## (100)-oriented Si (2×1 reconstruction, starting termination of one H per dimer atom, subsequent HF uptake of 2.5 nm⁻²), recoil ejection of F from the surface, kick along the outward normal to the F atom, which has 1 F-Si bond to the surface and is outermost, 1.18 nm² cell at 0 K
r2SCAN molecular dynamics results
remark: not checked against measurements; may be off, as the trajectory didn't conserve energy well
kinetic energy left in the outward centre-of-mass motion of F3Si once free of the surface, estimated for a recoil of 5.077 eV: 0.12 eV